| Crystal | Case | Method | Remark | Result |
|---|---|---|---|---|
| gaseous ZnEt(OMe) | name: ethyl(methoxo)zinc | binary-encounter-Bethe (BEB) theory on Hartree-Fock orbitals with an ωB97M-V threshold | not checked against measurements | Maxwell-averaged electron ionisation rate coefficient ⟨σv⟩ at Te = 2 eV 2.8e-16 m³/s; Maxwell-averaged electron ionisation rate coefficient ⟨σv⟩ at Te = 3 eV 2.3e-15 m³/s; Maxwell-averaged electron ionisation rate coefficient ⟨σv⟩ at Te = 5 eV 1.5e-14 m³/s; Maxwell-averaged electron ionisation rate coefficient ⟨σv⟩ at Te = 10 eV 8.2e-14 m³/s |
| hydroxylated m-ZrO2(-111) with 4.5 bridging OH/nm² | reaction HfCp2Cl2 → Hf(C5H5)2Cl* + Cl* (HfCp2Cl2 = dichlorobis(cyclopentadienyl)hafnium), 1.33 nm² cell, gas at 10 Pa | transition-state theory on r2SCAN+rVV10 | this method missed its lab check on sticking probabilities | common logarithm of the rate coefficient for the reverse process (per second) at 250 °C 8.4 |
| CdI2-type HfS2 | Ta_Hf, with the pure elements as reservoirs | rev-vdW-DF2 with HSE06 band edges | not checked against measurements | defect formation energy with EF halfway between the VBM and CBM 1.75 eV; thermodynamically stable charge state at EF = E_VBM + Eg/2 1 e |
| EtNH2 adsorbed on bare Co(0001) | coverage 1.19 per nm², intact | rev-vdW-DF2 | - | shortest interfacial N-Co bond, adsorbate N to substrate Co 2.08 Å |